Compound  Space group  Case  Functional  Remark  Result
otherwise clean Ge(001)-2×1, strained by −3.0% in its plane  -  reaction PH2* → PH* + H* (decomposition of an adsorbed fragment; the group's H moves to a surface Ge atom that is two bonds from its site, and its P atom bonds to a surface Ge atom that is two bonds from its site) at the two atoms of one dimer (Ge-PH2 and Ge-H), 2.41 nm² cell  r²SCAN+rVV10  -  interatomic distance of the newly created H-Ge bond in the reaction product 1.54 angstrom; interatomic distance of the newly created P-Ge bond in the reaction product 2.44 angstrom
TiN(111), with a full layer of NH in the places of the next N  -  surface N atom (bonded to 3 Ti, and to W of the adsorbate; 0.3 Å above the adsorbate-free surface's top heavy atom) beside the adsorbed product of the step N-H* + WF6 → N-WF5* + HF, coverage 1.08 per nm²  RPBE ΔSCF on r²SCAN+rVV10 geometries  its lab check passed, but had no case like this; an idealized termination; the product may have lower forms  BE(N 1s) relative to the Fermi edge with single-line experimental calibration 396.70 eV; ΔBE(N 1s) vs. the substrate peak -0.51 eV
Cl adsorbed on clean Co(0001), coverage 4.8 nm⁻²  -  removal of one surface atom as Co(g), 0.63 nm² surface cell  r²SCAN+rVV10  not checked against measurements; an upper bound  lowest removal energy found among the sites, with any ligands supplied by the surface 5.87 eV
3C-SiC  F-43m  Ag substitutional on Si (AgSi), spin magnetic moments of 2 and 3 μB in charge states +1 and 0, respectively  HSE06  such energies were too low in their lab check  photon energy of vertical emission on electron capture at charge +1, if radiative 1.63 eV; vertical defect-to-conduction-band transition energy, initial charge 0 2.03 eV; vertical optical emission energy, defect to valence band, charge 0 before capture 0.20 eV; vertical valence-band-to-defect transition energy, initial charge +1 0.59 eV
α-cristobalite SiO2(101) with 4.9 single silanols per nm²  -  reaction O-GaMe2* + N2O → O-GaMe(OMe)* + N2 (oxidant's insertion; following O-H* + GaMe3 → O-GaMe2* + CH4; the grafted Ga is bonded to one O and one OH of the surface), 1.63 nm² cell  r²SCAN+rVV10  -  change in zero-point energy from the adsorbed initial state to the transition state -0.09 eV; ΔZPE (separated reactants → transition state) -0.06 eV; zero-point correction to the adsorption energy of the unreacted molecule 0.02 eV; reaction zero-point energy change ΔZPE (infinitely separated reactants to infinitely separated products) 0.00 eV
one Ta atom on free-standing pristine monolayer h-BN, at 4% biaxial tension  -  as adsorbed, periodic sheet model with 72 atoms  HSE06+rVV10 on r²SCAN+rVV10 geometries  -  HOMO energy relative to the vacuum level on the atom's side -4.40 eV; LUMO level, with the atom-side vacuum level as zero -2.46 eV
amorphous InZnO_x (In/Zn = 1/2)  -  In atom (neighbours O at 2.04, 2.06, 2.10, 2.20 and 2.47 Å; nearest metal Zn at 3.18 Å), non-defective cell, melt-quench realization 4  LAK ΔSCF on r²SCAN geometries  not checked against measurements; a learned potential made the glass  In 3d BE shift vs. mean In BE of the defect-free film 0.13 eV
SiH3SiH2SiH2* → SiH3SiH2* + SiH2* on HfSi(210) (Si-term., b < c < a)  -  -  r²SCAN+rVV10//rev-vdW-DF2  the same calculation in rev-vdW-DF2 missed its lab check; an adsorbate has partly split; the saddle has no imaginary mode on a rigid slab  activation barrier relative to the adsorbed reactant 0.25 eV